Simulation summary

- Si segregant at the Σ11 (332)[1-10] STGB in fcc Al, one segregated atom for every 1.12 nm² of boundary: RPBE (remark: the same calculation in r2SCAN missed its lab check) segregation energy at the preferred site with respect to the substitutional position in bulk Al (negative = exothermic) -0.24 eV
- tantalum disilicide (P6_222), unsupported Ø 0.59 nm nanowire with [2-1-10] axial orientation, made, periodic Ta3Si6 cell of 9 atoms, current parallel to the wire, at 300 K: PBEsol on rescaled r2SCAN geometries (remark: not checked against measurements; partly reconstructed from the ideal cut) ballistic Landauer conductance 1.01 G₀, area-normalized ballistic conductance 0.290 ×10¹⁵ S/m², ballistic conductance per area normalized to the bulk value 0.776, electrical conductivity normalized to the bulk value for the same constant relaxation time 1.00
- alpha-quartz silica (P3_221), O–Zr complex (O_i–Zr_Si), net magnetization 2 μB (q = +2), 1 μB (q = +1): HISS (remark: it has rearranged away from the named sites; this method missed its lab check) ε(2+/+) − E_v 1.47 eV, E_c − ε(2+/+) 7.50 eV
- monoclinic hafnium oxide, vacancy–Mg complex (V_O–Mg_Hf), O site, CN = 4 (Hf), d_avg = 2.20 Å, M = 1 μB (q = -1), 0 μB (q = -2), metastable at q = -1: DFT-HSE06 (remark: the host also self-traps holes; such energies were too low in their lab check) vertical luminescence energy for valence-band hole capture, initial defect charge -2 3.31 eV, vertical photoionisation energy for hole release from charge state -1 5.31 eV
- a-InGaZnO4 with OH coverage of 6.9 nm⁻², O atom (in C4H13N2OZr; bonded to H and Zr; accepting an H bond from O) of the adsorbed product of the step O-Zr(NMe2)3* + H2O → O-Zr(NMe2)2(OH)* + HNMe2 (earlier: Zr(NMe2)4 binds at O-H and loses NMe2 as HNMe2), adsorbed at a surface density of 0.86 × 10¹⁴ per cm²: r2SCAN ΔSCF on r2SCAN+rVV10 geometries (remark: not checked against measurements; one small patch, and a learned potential made the glass; the surface is metastable, as it has a lower form; the product may have lower forms) ΔBE(O 1s) vs. gas-phase H2O (reference O bonded to 2 H) -3.88 eV, O 1s XPS shift due to initial-state effects, relative to O with 2 bonded H neighbors in H2O vapor -0.62 eV, core-hole screening part of the O 1s CLS relative to O coordinated to 2 H in an isolated H2O molecule -3.26 eV
- amorphous SiO_x (x = 1.75) in a supercell of composition Si40O70, reaction Si-O + HBr → Si-Br + H-O of one molecule with one Si-O bond, one representative site, d(Si–O) = 1.63 Å, ∠Si–O–Si = 137°, attacked Si bound to 4 O, leaving O to 2 Si: rev-vdW-DF2 on r2SCAN+rVV10 geometries (remark: barely checked against measurements; the glass is a bond-switching model; probably about 0.2 eV too low, to judge by coupled cluster on molecules) saddle-point energy (isolated molecule + pristine glass taken as zero) 1.46 eV, E_act with respect to the molecule's most favorable state next to the bond 1.52 eV
- anatase TiO2 (I41/amd), Mg on Ti's site next to interstitial H, charge 0, spin 1/2, about Cs symmetry, nucleus: Ti with 6 O at 1.84 to 2.06 Å, 2.06 Å from the atom with the most spin, the lower in isotropic coupling's size of 2 such: PBEsol on HSE06 geometries (remark: this charge is never the stable one) isotropic hyperfine parameter a for ⁴⁷Ti 2.68 MHz, dipolar hyperfine constant T for ⁴⁷Ti (A∥ = a_iso + 2T) -0.14 MHz, ⁴⁷Ti QCC 14.2 MHz, spin-up minus spin-down electron count in the atom's Voronoi cell -0.022 electrons
- amorphous Ga-Zn-O with Ga:Zn = 2:1, O atom (neighbours Ga at 1.85 Å (which has 4 O), Ga at 1.94 Å (5 O), Ga at 1.99 Å (4 O), Ga at 2.25 Å (5 O)), no defects, quench #4, broadening = 1 eV, energy calibrated to expt. ZnO peak: LAK with a full core hole on r2SCAN geometries (remark: such values missed their lab check; a learned potential made the glass) oxygen K-edge XAS onset (0.25 Mb cross-section threshold) 532.99 eV, normalized first moment of the O K-edge XAS spectrum over 528–548 eV 539.02 eV, position of the 1st of 3 absorption peaks at the O K edge 534.8 eV, E_peak (O K-edge XAS, 2nd of 3 peaks) 538.0 eV, O K-edge absorption peak energy (3rd of 3 peaks) 539.7 eV
- the reaction RhF6* → RhF5* + F* on Si-terminated MnP-type RhSi(011) (axes b < a < c) precovered with 7.6 Cl per nm², 1.58 nm² cell: harmonic transition-state theory on r2SCAN+rVV10//rev-vdW-DF2 (remark: the same calculation in rev-vdW-DF2 missed its lab check on clean surfaces' barriers; the layer rearranges into a higher form than its reference, and a lower one may exist; an adsorbed state may be short-lived; it may split as it lands; may be too fast, as any rise to the separated fragments isn't counted) log10(k_1/s⁻¹), forward step, T = 200 °C 10.8, log10(k_1/s⁻¹), forward step, T = 300 °C 11.1, log10(k_1/s⁻¹), forward step, T = 400 °C 11.4
- amorphous Ga-Zn-O with Ga:Zn = 1:1, 10 non-hydroxyl O atoms (those within 4 Å of the defect) at interstitial H (charge -1; as a hydroxyl; nearest metals Zn at 2.2 Å, Ga at 2.5 Å, Zn at 2.5 Å, Zn at 2.7 Å and Ga at 3.0 Å): DFT-r2SCAN (remark: not checked against measurements; a learned potential made the glass; metals trap two of the electrons; without the cell's charged background, about 0.2 eV higher per unit of positive charge) mean initial-state O 1s core-level shift (CLS) in binding energy vs. the same atoms without the defect -0.20 eV
- Si(100)-(2×1), with one H on each dimer atom, band of the symmetric C-H stretch of CH3 bonded to C (6 modes per cell) at the reacting site after the step Si-H* + Hf(NEt2)4 → Si-Hf(NEt2)3* + HNEt2, 1.2 nm² cell: r2SCAN+rVV10 (remark: the product may have lower forms) lower end of the band's harmonic frequency range 3007 1/cm, highest harmonic frequency in the band 3021 1/cm, vibrational wavenumber (harmonic, probing field normal to the surface) 3019 1/cm, harmonic vibrational frequency (E ∥ surface) 3014 1/cm
- (CH3)3CNH2* dissociation into (CH3)3CNH* + H* on the Mo(110) surface at an acac coverage of 2.3 nm⁻², 1.75 nm² cell, acac: acetylacetonate: optB88-vdW//rev-vdW-DF2 (remark: the same calculation in rev-vdW-DF2 missed its lab check on clean surfaces' barriers; the layer has a lower arrangement that the search missed; the barrier may be too high, as the path starts above the reactants' lowest state) transition-state energy relative to the adsorbed reactant 1.19 eV
- ZrSSe (Se-Zr-S from the bottom) on ZrSe2 bilayer midway between AbC AbC and AbC BcA stacking, stacking listed bottom to top, anions in uppercase, layers strained to a common in-plane lattice constant: rev-vdW-DF2 (remark: not checked against measurements) Δφ (electrostatic potential in vacuum, above minus below) 55.0 mV
- amorphous In-Ga oxide (In:Ga = 1:5), Ga atom (bonded to 4 O; 3.92 Å from the defect) at an O vacancy holding two H (charge +2; as one H on metal and a hydroxyl; the missing O was bonded to 1 In and 2 Ga; nearest metals Ga at 1.8 Å, Ga at 1.9 Å, In at 2.3 Å, Ga at 3.1 Å and Ga at 3.3 Å): HSE06 on r2SCAN geometries (remark: such values missed their lab check; a learned potential made the glass) ⁷¹Ga NMR quadrupolar coupling parameter C_Q 7.7 MHz
- gaseous Pt(CO)3(py), name: tricarbonyl(pyridine)platinum: ωB97M-V//ωB97X-D3(BJ) contribution of platinum 5d atomic orbitals to the molecular orbital that loses an electron on vertical ionization 56 %, contribution of nitrogen 2p atomic orbitals to the molecular orbital that loses an electron on vertical ionization 16 %, contribution of carbon 2p atomic orbitals to the molecular orbital that loses an electron on vertical ionization 9 %, contribution of oxygen 2p atomic orbitals to the molecular orbital that loses an electron on vertical ionization 5 %, contribution of platinum 6s atomic orbitals to the molecular orbital that loses an electron on vertical ionization 4 %, r.m.s. radius of the orbital that loses an electron on vertical ionisation 1.8 Å
- O-covered W(110) (0.50 ML, threefold sites, 2×1), Cl atom (bonded to 3 W of the surface) of the adsorbed product of the step HfCl4 → HfCl3* + Cl*, adsorbed at a surface density of 0.88 × 10¹⁴ per cm²: RPBE ΔSCF on r2SCAN+rVV10 geometries (remark: its lab check passed, but had no case like this; the product may have lower forms) Cl 2p3/2 core-level binding energy relative to E_F (calibrated against one experimental peak) 199.25 eV